First-principles data

Ni/Al(111) (single adatom, B step, triangular microfacet) by transition-state theory on RPBE with r2SCAN+rVV10's prefactor (remark: the same calculation in r2SCAN+rVV10 missed its lab check on barriers; the adatom is metastable, as it's lower once it enters or rearranges the surface; only a scale, as the barrier is under 3 kT) -> on-terrace surface-diffusion hopping rate per path at 250 °C 1.8e+11 s⁻¹, on-terrace surface-diffusion hopping rate per path at 400 °C 3.5e+11 s⁻¹
In-Ga-Zn oxide (amorphous, 4:1:1 metal atomic ratio), O atom (bonded to 1 In and 3 Zn; 3.79 Å from the defect) at interstitial H (charge -1; as a hydroxyl; nearest metals Zn at 2.4 Å, In at 2.5 Å, Zn at 2.7 Å, In at 2.8 Å and In at 3.0 Å) by r²SCAN (remark: not checked against measurements; a learned potential made the glass; it may ionize in a larger cell; metals trap two of the electrons, and in HSE06 such forms are almost never as stable as charge +1; without the cell's charged background, about 0.2 eV higher per unit of positive charge; with the core hole its sign may differ) -> initial-state ΔBE(O 1s) vs. the O mean in the defect-free film -0.09 eV, O 1s BE shift (initial state only, same atom, defective minus pristine) 0.02 eV
adsorbate-free Ru(0001), band of the Ru-C stretch of CH bonded to two C and Ru (mixed with the skeletal bend at CH bonded to two C and Ru; one mode per cell) at the reacting site before the step C5H5* + H* → CpH (earlier: CpH dissociates at a bond to H), A_cell = 1.0 nm² by PBEsol (remark: not checked against measurements) -> absolute IR intensity A per cell (E-field perpendicular to the surface) 0.0 km/mol
In-Ga-Zn oxide (amorphous, 10:1:1 metal atomic ratio), O atom (bonded to 3 In and 1 Ga; 3.76 Å from the defect) at an O vacancy holding two H (charge 0; as two H on metals; the missing O was bonded to 2 Ga and 1 Zn; nearest metals Ga at 1.6 Å, Ga at 2.1 Å, Zn at 2.1 Å, Ga at 3.2 Å and In at 3.5 Å) by HSE06 on r2SCAN geometries (remark: such values missed their lab check; a learned potential made the glass; includes a lasting rearrangement of the glass; the sign means little, as η is near 1) -> nuclear quadrupole coupling constant C_Q of ¹⁷O -2.60 MHz
adsorbate-free Pt(111), surface Pt atom (bonded to 9 Pt, and to Mo of the adsorbate; 0.1 Å above the adsorbate-free surface's top heavy atom) beside the adsorbed product of the step MoOCl4 → MoOCl3* + Cl*, adsorbed at an areal density of 0.94/nm² by r2SCAN ΔSCF on r2SCAN+rVV10 geometries (remark: its lab check passed, but had no case like this; the program warned about the relaxation's electronic state; the product may have lower forms) -> Pt 4f7/2 core-level binding energy relative to E_F (calibrated against one experimental peak) 71.46 eV, E_B(Pt 4f7/2) − E_B(substrate Pt 4f7/2) 0.40 eV, initial-state Pt 4f7/2 chemical shift referenced to the substrate signal 0.01 eV, Pt 4f7/2 XPS shift due to final-state effects, measured from the substrate's own peak 0.39 eV
normal spinel magnesium aluminate, substitutional W impurity at the Al site by HSE06 (remark: spin-orbit coupling matters here, and is left out; less sure for a partly filled d or f shell; the host's gap may be too narrow) -> (+3/+2) triple donor level above the valence band 1.93 eV, (+3/+2) triple donor level below the conduction band 5.25 eV, (+2/+1) double donor level above the valence band 2.91 eV, (+2/+1) double donor level below the conduction band 4.27 eV, (+1/0) donor level above the valence band 4.04 eV, (+1/0) donor level below the conduction band 3.14 eV
amorphous In-Ga oxide (In:Ga = 1:1), Ga atom (bonded to 4 O; 3.64 Å from the defect) at interstitial H (charge -1; as H on metal; nearest metals Ga at 1.7 Å, In at 1.8 Å, Ga at 2.7 Å, In at 3.1 Å and Ga at 3.3 Å) by HSE06 on r2SCAN geometries (remark: such values missed their lab check; a learned potential made the glass; usually not the lowest form at this charge; includes a lasting rearrangement of the glass; the sign means little, as η is near 1) -> ⁷¹Ga quadrupolar coupling constant C_Q -21.8 MHz
Ge on Hf's site near the interface of monoclinic HfO2(001) on amorphous SiO2, depth 0.5 Å into m-HfO2 measured from interface 2, 7 O neighbours by HSE06 (remark: one site in one model) -> net spin magnetic moment in charge state +2 0.00 μB, nearest-neighbor distance of the Ge atom, to O, charge state +2 1.709 Å, IAO charge of the Ge atom, charge state +2 1.65 e
amorphous ternary oxide containing indium and gallium in a mole ratio of 3 to 1, In atom (bonded to 6 O at 2.10 to 2.39 Å), non-defective cell, melt-quench realization 7 by LAK on r2SCAN geometries (remark: such values missed their lab check, which had only other elements; a learned potential made the glass) -> QCC C_Q for In-115 -156 MHz
Al at the coincidence interface of Ir(111) with two sheets of graphene, one solute atom per 0.83 nm², matched at 13:16 surface cells, rotated by 13.9°, graphene strained by -0.5% and -0.5% by RPBE+D4 (remark: the same calculation in r2SCAN missed its lab check; an idealized interface, with no sites tried inside the graphene; its dispersion energy is unsure; its electronic state is unsure) -> Rice-Wang strengthening potency per solute atom for solute remaining on graphene after fracture (negative for an embrittler) 4.67 eV
amorphous HfO2 surface at a coverage of 6.7 OH per nm², C atom (bonded to 3 H and Si) of intact adsorbed SiMeCl3, adsorbed at an areal density of 0.84/nm² by PBEsol ΔSCF on r2SCAN+rVV10 geometries (remark: not checked against measurements; one small patch, and a learned potential made the glass; at best metastable, as a reacted form is lower; a bond of the surface opens) -> core-level C 1s binding-energy shift (relative to C bonded to 3 H and Si in gaseous SiMeCl3) -1.87 eV
exit-channel complex of the gas-phase VCl4 + AlH(CH3)2 → VHCl3 + Al(CH3)2Cl ligand exchange, S = 1/2 by PW6B95-D3(BJ)//ωB97X-D3(BJ) (remark: not checked against measurements) -> ΔH_298 with respect to the isolated reactants -125.3 kJ/mol